{"formula": "bare Si(100), with buckled dimers (p(2×2))", "case": "O atom (bonded to C; O-C 1.15 Å; one of 2 alike) of intact adsorbed Co(CO)3(NO), coverage 0.85 per nm²", "xc": "r2SCAN+rVV10", "height above the adsorbate-free surface's top heavy atom [Å]": 2.5}